Computed values

[HSE06@PBE] orthorhombic BaCa2F6 (Immm): computed smallest direct gap = 8.839 eV
[r²SCAN] Ti2IrNiGe2 (Pmn21), (100) surface, 5.8 Å film: computed band gap = 0.0 eV
[PBE] hexagonal TaMoTe4 (P-6m2), neutral interstitial oxygen (O_i), 24-atom cell, from the pure elements (remark: doubtful: it includes the strain energy of another functional's geometry): defect formation energy = -2.0 eV
[PET-OMat-S (machine-learned potential)] monoclinic ordered Al0.5Ga0.5P0.5Sb0.5 (Pm): bulk modulus = 57 GPa
[PBE] rhombohedral Hf4C3N (R-3m), boron substitutional on carbon (BC) (site 2 of 2), 1 in 12 (remark: doubtful): substitution energy = 1.1 eV
[PBE] trigonal InAl2N3 (P3m1), (11-20) surface, 9.8 Å film: mean distance to the nearest neighbour = 1.905 Å, distance between the film's outermost nuclei = 8.814 Å, shortest distance between two atoms = 1.788 Å
[PBEsol] HfSnS2Se2, 2D sheet: density of states within about 0.4 eV of the Fermi level = 0.151 states/eV per atom, energy of mixing from HfSSe and SnSSe as such sheets = 43.84 meV/atom
[PBEsol] hexagonal GaVC2 (P6_3mc): elastic Debye temperature = 492.2 K
[PBEsol] MgZnS2 (R3m), (11-20) surface, 7.8 Å film: computed band gap = 2.8 eV
[PBEsol] 1T-titanium(IV) selenide, 2D sheet, 2 layers: work function = 5.4 eV
[r²SCAN] cubic Cs2PbSnCl6 (Fm-3m): mean electron mass = 0.24 electron masses
[HSE03] willemite-II Si3N4 (I-43d): computed widest gap near the Fermi level = 5.263 eV, computed gap between filled and empty levels = 5.263 eV [experiment: Si3N4 (amorphous): band gap = 5.0 eV (298 K)]
[PBEsol] beta-Y2Si2O7 (C2/m): hole mass (harmonic mean over directions) = 2.500 m_e
[rVV10] α-stannous oxide (P4/nmm), 2D sheet, 3 layers: electron affinity = 4.0 eV [experiment: SnO (P4/nmm): electron affinity = 3.8 eV (printed film about 4 nm thick, UPS)]
[r²SCAN] orthorhombic IrNiSi2 (Pmc2_1), (010) surface, 17.9 Å film: work function = 4.7 eV
[PBE+D3(BJ)] trigonal ordered Mo0.5W0.5STe (P3m1), neutral tellurium on the sulfur site (TeS) (next to 3 Mo), 24-atom cell: mean outward shift of the defect site's first shell of neighbours = 0.090 Å, largest shift of a host atom = 0.091 Å
[PBEsol] trigonal ordered Ga0.5Al0.5P (P3m1), (11-20) surface, 3.8 Å film: ionization potential = 5.9 eV
[HSE06] BiSbI5Br, 2D sheet (remark: doubtful): electron affinity = 3.9 eV
[PBE+D3(BJ)] trigonal Ga2AlP2As (P3m1) (remark: doubtful: it includes the strain energy of another functional's geometry): energy of formation = -0.4 eV per atom
[MACE-MPA-0 (machine-learned potential)] orthorhombic PdPt5Ge3 (Amm2): bulk modulus = 186 GPa
[PBE] CaMoO4 (I41/a), (001) surface, 13.8 Å film: electron affinity = 3.8 eV
[PBE] ullmannite-type PdSbS (P2_13): energy of formation = -0.4 eV per atom
[r²SCAN] trigonal AuAg2 (P-3m1), (0001) surface, 14.5 Å film (remark: doubtful: it includes the strain energy of another functional's geometry): surface energy = 1.0 J/m²
[PBE+D3(BJ)] rhombohedral cadmium(II) chloride (R-3m), 2D sheet, 3 layers: ionization potential = 8.0 eV
[HSE06@PBE] rhombohedral ordered Hg0.5Zn0.5S (R3m), (11-20) surface, 5.9 Å film: electron affinity = 4.0 eV
[LAK] stishovite (silicon dioxide) (P4_2/mnm), (100) surface, 18.9 Å film: ionization potential = 9.1 eV [experiment: SiO2 (amorphous): ionisation energy = 9.4 eV]
[PBE] MgZnSi2N4 (Pc): mean distance from Mg to its 4 nearest neighbours = 2.096 Å, mean distance from Zn to its 4 nearest neighbours = 2.076 Å
[PBE] orthorhombic TiPdSi2 (Pmc2_1), (010) surface, 9.5 Å film: work function = 4.6 eV
[mBJ] Mg2SiO4 (Fd-3m), neutral Mg vacancy, 28-atom cell: net spin moment of the cell = 2 μB, largest spin moment on one atom = 0.375 μB
[r²SCAN] germanium, (111) surface, 10.0 Å film, hydrogen-capped: ionization potential = 4.7 eV
[r²SCAN] orthorhombic caesium triiodide (Pnma), (001) surface, 15.7 Å film: mean distance to the nearest neighbour = 3.154 Å, distance between the film's outermost nuclei = 15.21 Å, shortest distance between two atoms = 2.827 Å
[MACE-MPA-0 (machine-learned potential)] In2Si2O7 (C2/m), (110) surface, 15.4 Å film: surface energy = 0.8 J/m²